We ran v2-sregTM on Ag4Au2NiPt (Pc, no. 7) (2 + 2 superlattice) and found that its density of electronic states g(E) within roughly 0.4 eV on either side of the Fermi level is 0.546 states/eV per atom, its spin polarization near the Fermi level is -26.13 % and its largest local spin magnetic moment μ_spin is 0.493 Bohr magnetons.
When Cu3Ni3Li2 (R-3m) (1 + 1 superlattice) is calculated with SCAN+rVV10, the density of electronic states g(E) within roughly 0.4 eV on either side of the Fermi level is 0.731 states/eV per atom.
When B2 AlPd is calculated with rev-vdW-DF2, the density of electronic states g(E) within roughly 0.4 eV on either side of the Fermi level is 0.319 states/eV per atom.
We ran DFT (PBEsol) on Ir5Mn2Rh5 (Pmma, no. 51) (2 + 2 superlattice) and found that its density of electronic states g(E) within roughly 0.4 eV on either side of the Fermi level is 1.015 states/eV per atom, its spin polarization near the Fermi level is 21.59 % and its largest local spin magnetic moment μ_spin is 2.508 Bohr magnetons.
When Fe2GeMn2Sc4Si3 (Pm, no. 6) (2 + 2 superlattice) is calculated with BEEF-vdW, the density of electronic states g(E) within roughly 0.4 eV on either side of the Fermi level is 0.926 states/eV per atom, the spin polarization near the Fermi level is -12.83 % and the largest local spin magnetic moment μ_spin is 2.634 Bohr magnetons.
We ran optB88-vdW on In3Pd2 (P-3m1, no. 164) and found that its density of electronic states g(E) within roughly 0.4 eV on either side of the Fermi level is 0.296 states/eV per atom.
We ran SCAN+rVV10 on MoNi3 (Pm-3m, no. 221) and found that its density of electronic states g(E) within roughly 0.4 eV on either side of the Fermi level is 1.071 states/eV per atom, its spin polarization near the Fermi level is 54.11 % and its largest local spin magnetic moment μ_spin is 1.084 Bohr magnetons.
We ran AM05 on GaNi2SiSr (P4/nmm, no. 129) and found that its density of electronic states g(E) within roughly 0.4 eV on either side of the Fermi level is 0.684 states/eV per atom.
We ran AM05 on CoSi (Pmmn) and found that its density of electronic states g(E) within roughly 0.4 eV on either side of the Fermi level is 0.707 states/eV per atom, its spin polarization near the Fermi level is -0.66 % and its largest local spin magnetic moment μ_spin is 0.358 Bohr magnetons.
When AuW3 (Pm-3n, no. 223) is calculated with HISS, the density of electronic states g(E) within roughly 0.4 eV on either side of the Fermi level is 0.502 states/eV per atom.
We ran WC on Ag2AuPt (R-3m, no. 166) (1 + 1 superlattice) and found that its density of electronic states g(E) within roughly 0.4 eV on either side of the Fermi level is 0.344 states/eV per atom.
We ran DFT (PBEsol) on CGe4Sn (Cm, no. 8) and found that its density of electronic states g(E) within roughly 0.4 eV on either side of the Fermi level is 0.131 states/eV per atom.
When GaLa3Mg2 (Cmmm, no. 65) is calculated with SOGGA, the density of electronic states g(E) within roughly 0.4 eV on either side of the Fermi level is 0.923 states/eV per atom.
When AlAg (P-6m2) (1 + 1 superlattice) is calculated with MVS, the density of electronic states g(E) within roughly 0.4 eV on either side of the Fermi level is 0.215 states/eV per atom.
We ran DFT (PBEsol) on CaLaTe2 (P4/mmm, no. 123) and found that its density of electronic states g(E) within roughly 0.4 eV on either side of the Fermi level is 0.426 states/eV per atom and its max. Γ phonon freq. (computed cell) is 167.8 1/cm.
When Hf2Zr2CuZnGa2 (R3m) (4 + 4 superlattice) is calculated with r2SCAN meta-GGA, the density of electronic states g(E) within roughly 0.4 eV on either side of the Fermi level is 0.596 states/eV per atom.